DFT results

With SCAN+rVV10, we obtain for tetragonal Ta₂Pd₃RhAl₂ [I4mm, no. 107] a formation energy of -0.76 eV per atom.

With r²SCAN, we obtain for tetragonal FePb₂ [P4₂/mnm, no. 136] (remark: not the ground state) an average DOS within approximately ±0.2 eV of the Fermi level of 0.506 states/eV per atom, a spin polarisation in the vicinity of the Fermi level of -14.98 % and a maximum local spin moment of 2.861 Bohr magnetons.

With PET-OMat-S (machine-learned potential), we obtain for hexagonal Y₂ZnC [P6₃/mmc, no. 194] a second-order elastic constant C44 of 10.55 GPa, a νH of 0.347, a vL (polycrystal) of 3.995 km/s, a vt (polycrystal) of 1.935 km/s and an elastic Debye temperature θD of 233.5 K.

With PBEsol, we obtain for tetragonal BeMgZn₂Te₄ [P4̄2m, no. 111] a mean atomic volume of 27.6 A^3/atom.

Calculations on orthorhombic BeCd₃Se₂Te₂ [Fmm2, no. 42] with r2SCAN+D3(BJ)-ATM yield a mean atomic volume of 28.0 A^3/atom.

With WC, we obtain for ZrRuNiAl [F-43m] an average DOS within approximately ±0.2 eV of the Fermi level of 0.680 states/eV per atom and a mean Fermi velocity ⟨vF⟩ of 3.802 10⁵ m/s.

With HSE06, we obtain for rhombohedral BaMgAg₂ [R3̄m, no. 166] an average DOS within approximately ±0.2 eV of the Fermi level of 0.463 states/eV per atom, a mean Fermi velocity ⟨vF⟩ of 7.129 10⁵ m/s, a G_VRH of 15.31 GPa, an E_Hill of 39.45 GPa, a second-order elastic constant C11 of 63.37 GPa and a second-order elastic constant C12 of 27.63 GPa.

With SevenNet-l3i5 (machine-learned potential), we obtain for tetragonal YGa₃N₄ [I4̄2m, no. 121] a mean atomic volume of 13.3 A^3/atom.

Calculations on cubic MnIrPtAl [F4̄3m, no. 216] with r²SCAN (remark: doubtful) yield a spin polarisation in the vicinity of the Fermi level of 27.66 %.

With PBEsol, we obtain for tetragonal Fr₂NaScBr₂Cl₄ [I4/mmm, no. 139] (lattice fixed to that of Fr₂AgScBr₂Cl₄) (remark: without LO-TO splitting) an ω_max(Γ) of 295 cm-1.

Calculations on orthorhombic Cd₂Zn₃S₃Se₂ [Imm2, no. 44] ((010) plane strained biaxially by +1%) with r2SCAN+D3(BJ)-ATM yield a computed energy band gap of 1.66 eV.

With PBEsol, we obtain for trigonal HgBe₂SSe₂ [P3m1, no. 156] a formation energy of -0.55 eV per atom.

Calculations on hexagonal InRuAs [P6̄2m, no. 189] (lattice fixed to that of MgRuAs) with r²SCAN yield an average DOS within approximately ±0.2 eV of the Fermi level of 0.570 states/eV per atom.

With HSE03, we obtain for tetragonal Cs₂MnI₅Br [I4mm, no. 107] a computed energy band gap of 0.00 eV.

With MACE-MPA-0 (machine-learned potential), we obtain for tetragonal VRuIr₆ [P4/mmm, no. 123] a lowest zone-centre optic mode frequency (negative when imaginary) of 104.6 cm-1.

With PBEsol, we obtain for Hf3C2F [P-3m1] a formation energy of -1.27 eV per atom.